## Ge5S2Se2Te in Cm, (010) surface, 3.9 Å film
DFT (PBEsol) results
mean distance to the nearest neighbour: 2.504 Å
distance between the film's outermost nuclei: 2.447 Å
shortest distance between two atoms: 2.421 Å

## Zn2PdAgTi8 in I4/mmm
r2SCAN meta-GGA results
density of states within about 0.4 eV of the Fermi level: 0.668 states/eV per atom
shear modulus (Hill average): 60.00 GPa
Young's modulus (Hill average): 155.9 GPa
energy of mixing from Ti4AgZn and Ti4PdZn in the P4/mmm structure: 6.721 meV/atom
Poisson's ratio (Hill average): 0.299
longitudinal speed of sound in a polycrystal: 5.821 km/s

## GaRbP in C2/m, (010) surface, 7.9 Å thick layer
N12-SX results
computed smallest direct gap: 1.309 eV

## Ru5Nb2Ta in Pbam
HSE06 hybrid DFT results
density of states within about 0.4 eV of the Fermi level: 0.329 states/eV per atom

## Sr4SbBr5 in C2/m, neutral Sb on the Br site (Sb_Br) (site 2 of 3), 30-atom supercell, referenced to the pure elements
DFT (PBEsol) results
defect formation energy: 3.8 eV

## CdO in P63/m, (10-10) surface, 19.7 Å film
TM results
computed band gap: 0.4 eV
observed: bulk CdO (Fm-3m): optical gap 2.3 eV (direct)

## Pt2SnSe6, ultrathin sheet
HSE12s results
computed widest gap near the Fermi level: 2.183 eV
computed gap between filled and empty levels: 2.183 eV

## Zn4Mg4Ba3 in I-42m, neutral Zn vacancy (V_Zn), simulation box of 33 atoms
HSE06 hybrid DFT results
density of states within about 0.4 eV of the Fermi level: 0.686 states/eV per atom

## L12 Pt3Mn in Pm-3m, Co on the Mn site (Co_Mn), substituted fraction x = 1/8
DFT (PBEsol) results
lattice constant a: 3.869 Å
mean distance from the doped site to its 12 nearest neighbours: 2.720 Å
change in volume per atom: -0.221 %

## Nb12TaSb3 in Pmmm, Ti on the Nb site (Ti_Nb) (site 3 of 5), 4.17% Ti substitution
TM results
density of states within about 0.4 eV of the Fermi level: 0.812 states/eV per atom

## YNbO4 in P2/c
DFT (PBEsol) results
transverse speed of sound in a polycrystal: 3.511 km/s
elastic Debye temperature: 510.9 K

## FeCr3 in R-3m, (0001) surface, 6.4 Å thick layer
r2SCAN meta-GGA results
remark: doubtful
work function: 3.6 eV